| crystal | case | method | remark | H_rel (298 K, separated reactants as zero) [kJ/mol] |
|---|---|---|---|---|
| product-side complex of the gas-phase protolysis Sc(N(CH3)2)3 + HCOOH = Sc(N(CH3)2)2(HCOO) + HN(CH3)2 | spin-zero state | ωB97M-V//ωB97X-D3(BJ) | not checked against measurements | -271.6 |